DFT results

CrCo [P4/mmm]
functional: DFT-LDA
calculated energy band gap: 0.00 eV